a (001)-oriented orthorhombic Pd4Au surface (Immm, #71) (6.9 Å slab) was studied in r²SCAN, where its electronic density of states near the Fermi level (within about 0.2 eV) equals 1.807 states/eV per atom.
Within PBEsol, a (10-11)-oriented hexagonal HfMn6Sn6 surface (P6/mmm, #191) (8.2 Å slab) is found to have an electronic density of states near the Fermi level (within about 0.2 eV) of 0.643 states/eV per atom, a spin polarisation in the vicinity of the Fermi level of 4.87 % and a largest on-site spin moment of 2.900 μB.
Within r2SCAN+SOC, a (001)-oriented orthorhombic Pt3Si surface (13.8 Å slab) is found to have an electronic density of states near the Fermi level (within about 0.2 eV) of 0.426 states/eV per atom.
Within r²SCAN, a (100)-oriented orthorhombic Hf2Zr2CN surface (Cmmm, #65) (3.8 Å slab) is found to have an electronic density of states near the Fermi level (within about 0.2 eV) of 0.928 states/eV per atom.